DFT results

We ran DFT (LDA) on GaN (wurtzite), Er content 4.17% of cation sites (0 GPa, Ga<sub>46</sub>Er<sub>2</sub>N<sub>48</sub> quasirandom supercell, single configuration, one polar domain) (remark: not checked against measurements) and found that its e33 is 0.91 C/m2, its e31 is -0.48 C/m2, its e15 is -0.33 C/m2 and its e<sub>31</sub>,f is -0.74 C/m2. When *SiClI → *SiI + *Cl on C54-TiSi<sub>2</sub>(111) (Si-terminated) is calculated with harmonic transition-state theory on rev-vdW-DF2 (remark: this method missed its lab check on barriers; no saddle was found on the path), the log₁₀ of the forward rate constant k<sub>f</sub> (s⁻¹) at 200 °C is 7.8, the log₁₀ of the forward rate constant k<sub>f</sub> (s⁻¹) at 300 °C is 8.8, the log₁₀ of the forward rate constant k<sub>f</sub> (s⁻¹) at 400 °C is 9.5 and the base-10 logarithm of the per-site reverse rate constant in s⁻¹ at 300 °C and unit coverages is 9.6. We ran rev-vdW-DF2//r2SCAN+rVV10 on tricarbonyl(trimethylenemethane)ruthenium adsorbed on a full inhibitor layer of ethanol (bound by EtOH → C2H5O* + ½ H2; 4.7 per nm²) on bare Cu(111) (1.48 nm² cell) (remark: not checked against measurements) and found that its molecular ΔE<sub>ads</sub> (negative for binding) is -0.30 eV. When Nb on a lattice site (Nb<sub>Si</sub>) in Si (q = -1, 2 unpaired spins, without phonon-carrier scattering) is calculated with r2SCAN + T-matrix and Boltzmann transport (remark: this method missed its lab check on dopants that give free carriers; leaves out scattering by the defect's spin or reorientation), the lattice contribution to the thermal conductivity at 300 K with 1 × 10¹⁷ defects per cm³ is 164 W/m-K, the lattice component of the thermal conductivity at 300 K with 1 × 10¹⁸ defects per cm³ is 158 W/m-K, the lattice thermal conductivity at 300 K for a defect concentration of 1 × 10¹⁹ cm⁻³ is 129 W/m-K and the phononic thermal conductivity at 300 K with 1 × 10²⁰ defects per cubic centimeter is 69.1 W/m-K. When the second intermediate in the aqueous cleavage of the Ge-Ge bond of Ge(GeH3)(OH)2-GeH3 (a cluster model of germanium) by HF (3 further explicit waters, etchant at 1 mol/L, associative path; at this point: with the bond broken and a new group on the center) is calculated with ωB97M-V/SMD//B3LYP-D4, the IAO atomic charge at the Ge centre is 1.40 e, the IAO-derived partial atomic charge on the Ge being displaced is -0.36 e and the Ge–F Wiberg index for the newly created bond is 0.60. We ran r2SCAN+SOC on ZrMoSi [#62] (DFT-r2SCAN optimised structure, b<sub>0</sub> < a<sub>0</sub> < c<sub>0</sub>) and found that its ballistic-limit conductance per cross-sectional area, current crossing the (111) plane is 0.314 ×10¹⁵ S/m². We ran optB88-vdW//rev-vdW-DF2 on CH<sub>3</sub>F adsorbed on the Ni/Si-terminated NiSi(111) surface (remark: the same calculation in rev-vdW-DF2 missed its lab check on binding energies) and found that its adsorption free energy in the harmonic approximation at 200 °C and 10 Pa is 0.69 eV, its adsorption free energy in the harmonic approximation at 300 °C and 10 Pa is 0.88 eV and its adsorption free energy in the harmonic approximation at 400 °C and 10 Pa is 1.06 eV. We ran PBE0-D3(BJ)//ωB97X-D3(BJ) on the gas-phase dissociative ionization e⁻ + Me2O → CH2OMe + H⁺ + 2 e⁻ (parent molecule: dimethyl ether) and found that its reaction threshold energy from thermochemistry at 0 K is 17.55 eV. When CH3OH adsorbed on Al/Sc-terminated Al3Sc(111) is calculated with optB88-vdW//rev-vdW-DF2 (remark: the same calculation in rev-vdW-DF2 missed its lab check), the adsorption energy ΔE<sub>ads</sub> (exothermic negative) is -0.93 eV and the ΔE<sub>f</sub> (vs. CH<sub>4</sub>(g), H<sub>2</sub>O(g), H<sub>2</sub>(g)) is 0.22 eV. We ran LAK + Landauer transport on the Σ13 (320)[001] symmetric tilt grain boundary in fcc Al (remark: the same calculation in r2SCAN missed its lab check) and found that its areal resistance is 0.423 fΩ m², its mean electron reflection probability is 36.5 % and its Landauer conductance per unit area is 0.8630 ×10¹⁵ S/m². When a Ta interstitial (Ta<sub>i</sub>) in 4H-SiC [#186] (total spin moment of 1 μB in the +2 charge state and 0 μB in the +1 charge state) is calculated with hybrid DFT (HSE06) (remark: such values missed their lab check), the Franck–Condon energy E<sub>FC</sub> in final charge state +2, from the ground-state geometry of initial charge state +1 is 0.32 eV, the Huang–Rhys factor on the q = +2 potential energy surface, starting from the q = +1 structure is 7.6, the effective harmonic phonon energy of the q = +2 potential energy curve in the +2/+1 configuration coordinate diagram is 34 meV, the Franck–Condon energy E<sub>FC</sub> in final charge state +1, from the ground-state geometry of initial charge state +2 is 0.32 eV, the Huang–Rhys factor on the q = +1 potential energy surface, starting from the q = +2 structure is 7.4 and the effective harmonic phonon energy of the q = +1 potential energy curve in the +2/+1 configuration coordinate diagram is 35 meV. When an O atom (bonded to 1 In, 1 Ga and 2 Zn at 1.87 to 2.15 Å) in amorphous InGaZnO4 (defect-free, quenched sample 3) is calculated with r2SCAN with semicore states (remark: such values missed their lab check; a learned potential made the glass), the electric quadrupole coupling constant C_Q of the O-17 nucleus is -1.56 MHz. We ran transition-state theory on optB88-vdW//r2SCAN+rVV10 on tetraisopropoxohafnium adsorbed on a full inhibitor layer of (dimethylamino)trimethylsilane (bound by SiMe3(NMe2) → SiC5H14N* + ½ H2; 1.9 per nm²), less one molecule per cell, on clean Ru(0001) (1.57 nm² periodic slab model) (remark: not checked against measurements; with estimated vibrations) and found that its Arrhenius parameter E<sub>a</sub> of molecular desorption at 250 °C is 2.07 eV, its log10 of the first-order rate constant for molecular desorption in s⁻¹ at 150 °C is -3.2, its log10 of the first-order rate constant for molecular desorption in s⁻¹ at 250 °C is 1.6 and its log10 of the first-order rate constant for molecular desorption in s⁻¹ at 350 °C is 4.8. When a surface Hf atom (bonded to 5 O and F, and to N of the adsorbate; 3.3 Å below the adsorbate-free surface's top heavy atom) beside intact adsorbed pyridine on amorphous HfO2 with 6.7 F per nm² (coverage 0.84 per nm²) is calculated with r2SCAN ΔSCF on r2SCAN+rVV10 geometries (remark: its lab check passed, but had no case like this; one small patch, and a learned potential made the glass; the surface is metastable, as it has a lower form; less sure for a transition metal in a compound), the Hf 4f7/2 binding energy shift relative to the substrate peak is 0.68 eV, the initial-state contribution to the Hf 4f7/2 core-level shift relative to the substrate peak is 0.60 eV and the final-state relaxation term in BE(Hf 4f7/2) − BE(substrate Hf 4f7/2) is 0.08 eV. When bis(cyclopentadienyl)dimethylhafnium adsorbed on methylated a-SiO<sub>2</sub> slab modeling SiOCH, bearing 2.8 Si-CH<sub>3</sub> groups and 1.4 OH groups per nm² (1.45 nm² surface unit cell, gas-phase pressure of 10 Pa) is calculated with transition-state theory on HSE06-D3(BJ)//r2SCAN+rVV10 (remark: not checked against measurements; one patch of a glass that a learned potential made; the slab may have a lower form), the log10 θ<sub>eq</sub> of the intact molecule at 250 °C, neglecting reactions is -6.6. When the aqueous cleavage of the Si-N bond of Si(OH)3-NHSiH3 (a cluster model of silicon nitride) by water (helped by NH4⁺) (extra explicit waters: 3, etchant: 1 M, mechanism: associative) is calculated with r2SCAN-D4/SMD//B3LYP-D4 (remark: this method missed its lab check; ωB97M-V's Si-N barriers are far below those from measured etch rates), the Gibbs free energy of activation ΔG‡ at 25 °C for the greatest climb from the reactants or any previously reached minimum is 56.6 kJ/mol and the lg(k/s⁻¹) per bond from Eyring theory at 25 °C and c(etchant) = 1 mol/L is 2.9.